DFT results

| compound | symmetry | case | theory | remark | result |
|---|---|---|---|---|---|
| β-Si3N4(0001) with 6.0 OH and 6.0 NH per nm² | - | etch step (*N)2(*NH)SiF + HF(g) + HF(g) → (*N)(*NH)SiF2 + *NH + HF(g) (HF breaking the Si-N back bond (to *N), with a second HF as the proton's relay), 1.50 nm² cell | RPBE//r2SCAN+rVV10 | r2SCAN+rVV10 missed its lab check on barriers; the surface is metastable, as it has a lower form | activation barrier relative to the adsorbed reactants 1.37 eV |
| Al | Fm-3m | I migration by the interstitial mechanism, at rest I takes a site of Al and pushes that atom out | r2SCAN+rVV10 + harmonic transition-state theory on rescaled r2SCAN geometries and vibrations | not checked against measurements; the small cell strains the interstitial, raising its energy; the small cell strains the saddle, raising its energy; one saddle of the network is mostly a move of host atoms, with an assumed prefactor; a lower path may have been missed; most of the impurity would be trapped at vacancies, so a measured diffusivity would be lower; reaching this path from the most stable site may cost more | log₁₀[D(100 °C)/(m² s⁻¹)] -20.8; log₁₀[D(400 °C)/(m² s⁻¹)] -15.1; log₁₀[D(800 °C)/(m² s⁻¹)] -12.5; activation energy for diffusion from the Arrhenius slope at 400 °C 0.93 eV; log10 D0 (D0 in m²/s, T = 400 °C) -8.1 |